Simulation summary

amorphous SiO2 with 4.1 OH per nm², butyl(dimethylamino)dimethylsilane adsorbed, 1.45 nm² cell / transition-state theory on HSE06-D3(BJ)//r²SCAN+rVV10 (remark: not checked against measurements; one patch of a glass that a learned potential made; the slab has a lower form) / Arrhenius activation energy of molecular desorption at 250 °C 1.22 eV / base-10 logarithm of the rate constant for desorption of the intact molecule in s⁻¹ at 150 °C 5.1 / base-10 logarithm of the rate constant for desorption of the intact molecule in s⁻¹ at 250 °C 7.9 / base-10 logarithm of the rate constant for desorption of the intact molecule in s⁻¹ at 350 °C 9.8 / base-10 logarithm of the rate constant for desorption of the intact molecule in s⁻¹ at 450 °C 11.1
amorphous TiO₂ surface bearing 4.1 OH groups per nm², tetrakis(dimethylamido)hafnium adsorbed on a full inhibitor layer of pyridine (bound by pyridine + H* → C5H6N*; 1.4 per nm²), less one molecule per cell,, in-plane cell area 1.46 nm² / transition-state theory on optB88-vdW//r²SCAN+rVV10 (remark: not checked against measurements; one patch of a glass that a learned potential made; with estimated vibrations) / Arrhenius activation energy of molecular desorption at 250 °C 2.18 eV / base-10 logarithm of the rate constant for desorption of the intact molecule in s⁻¹ at 150 °C -3.0 / base-10 logarithm of the rate constant for desorption of the intact molecule in s⁻¹ at 250 °C 2.0 / base-10 logarithm of the rate constant for desorption of the intact molecule in s⁻¹ at 350 °C 5.3
bare W(110), MoCl5 adsorbed on a full inhibitor layer of 1,2,4-triazole (bound by triazole → C2H3N3*; 2.7 per nm²), less one molecule per cell,, 1.48 nm² cell / transition-state theory on r²SCAN+rVV10 (remark: not checked against measurements; with estimated vibrations) / Arrhenius activation energy of molecular desorption at 400 °C 6.70 eV / log10 of the prefactor of molecular desorption in s⁻¹ at 400 °C 18.7 / base-10 logarithm of the rate constant for desorption of the intact molecule in s⁻¹ at 250 °C -45.9 / base-10 logarithm of the rate constant for desorption of the intact molecule in s⁻¹ at 400 °C -31.5 / base-10 logarithm of the rate constant for desorption of the intact molecule in s⁻¹ at 550 °C -22.4
amorphous Si₂N₂O (1.7 NH₂/nm², 3.4 OH/nm², 3.4 NH/nm²), SiH3Cl adsorbed, in-plane cell area 1.18 nm² / transition-state theory on r²SCAN+rVV10 (remark: not checked against measurements; one patch of a glass that a learned potential made; the slab has a lower form) / Arrhenius activation energy of molecular desorption at 250 °C 0.33 eV / log10 of the prefactor of molecular desorption in s⁻¹ at 250 °C 15.7 / base-10 logarithm of the rate constant for desorption of the intact molecule in s⁻¹ at 150 °C 11.8 / base-10 logarithm of the rate constant for desorption of the intact molecule in s⁻¹ at 250 °C 12.5 / base-10 logarithm of the rate constant for desorption of the intact molecule in s⁻¹ at 350 °C 13.0
bare TiN(100), MoOF4 adsorbed on a full inhibitor layer of bis(dimethylamino)dimethylsilane (bound by SiMe2(NMe2)2 → SiC4H12N* + C2H6N*; 1.1 per nm²), less one molecule per cell,, 1.78 nm² cell / transition-state theory on rev-vdW-DF2//r²SCAN+rVV10 (remark: not checked against measurements; its electronic state is in doubt; with estimated vibrations) / Arrhenius activation energy of molecular desorption at 400 °C 4.61 eV / base-10 logarithm of the rate constant for desorption of the intact molecule in s⁻¹ at 250 °C -26.0 / base-10 logarithm of the rate constant for desorption of the intact molecule in s⁻¹ at 400 °C -16.1 / base-10 logarithm of the rate constant for desorption of the intact molecule in s⁻¹ at 550 °C -9.8
amorphous Al₂O₃ surface bearing 7.2 OH groups per nm², bis(ethylcyclopentadienyl)ruthenium adsorbed on a full inhibitor layer of bis(dimethylamino)dimethylsilane (bound by SiMe2(NMe2)2 + H* → SiC4H12N* + C2H7N; 1.8 per nm²), less one molecule per cell,, in-plane cell area 1.11 nm² / transition-state theory on rev-vdW-DF2//r²SCAN+rVV10 (remark: not checked against measurements; one patch of a glass that a learned potential made; the slab has a lower form; with estimated vibrations) / Arrhenius activation energy of molecular desorption at 250 °C 0.94 eV / base-10 logarithm of the rate constant for desorption of the intact molecule in s⁻¹ at 150 °C 7.0 / base-10 logarithm of the rate constant for desorption of the intact molecule in s⁻¹ at 250 °C 9.1 / base-10 logarithm of the rate constant for desorption of the intact molecule in s⁻¹ at 350 °C 10.6
pristine Ge(100) with tilted dimers in a p(2×2) arrangement, GeH4 adsorbed, in-plane cell area 1.28 nm² / transition-state theory on optB88-vdW//r²SCAN+rVV10 (remark: not checked against measurements) / Arrhenius activation energy of molecular desorption at 250 °C 0.26 eV / base-10 logarithm of the rate constant for desorption of the intact molecule in s⁻¹ at 150 °C 11.4 / base-10 logarithm of the rate constant for desorption of the intact molecule in s⁻¹ at 250 °C 12.0 / base-10 logarithm of the rate constant for desorption of the intact molecule in s⁻¹ at 350 °C 12.4 / base-10 logarithm of the rate constant for desorption of the intact molecule in s⁻¹ at 450 °C 12.6
amorphous Si3N4 with 4.3 NH2 and 4.3 NH per nm², MoO2Cl2 adsorbed on a full inhibitor layer of butanoic acid (bound by nPrCOOH + NH2* → C4H7O2* + NH3; 4.3 per nm²), less one molecule per cell,, 1.16 nm² cell / transition-state theory on rev-vdW-DF2//r²SCAN+rVV10 (remark: not checked against measurements; one patch of a glass that a learned potential made; the slab has a lower form; with estimated vibrations) / Arrhenius activation energy of molecular desorption at 400 °C 0.67 eV / base-10 logarithm of the rate constant for desorption of the intact molecule in s⁻¹ at 250 °C 11.4 / base-10 logarithm of the rate constant for desorption of the intact molecule in s⁻¹ at 400 °C 12.8